{"formula": "Pd6NiAg2Sn3", "sg": "C2/m", "xc": "vdW-DF-C09", "remark": "doubtful: it includes the strain energy of another functional's geometry", "formation energy per atom [eV/atom]": -0.33}
{"formula": "Mg6Hg4SeSTe8", "sg": "Pm", "xc": "WC", "remark": "doubtful: it includes the strain energy of another functional's geometry", "formation energy per atom [eV/atom]": -0.60}
{"formula": "Zn3SiGe2P6", "sg": "C2", "xc": "optB86b-vdW", "remark": "doubtful: it includes the strain energy of another functional's geometry", "formation energy per atom [eV/atom]": -0.21}
{"formula": "SnPtO4", "sg": "C2/m", "case": "sheet, 1 layer", "xc": "r2SCAN+D3(BJ)", "formation energy per atom [eV/atom]": -1.06}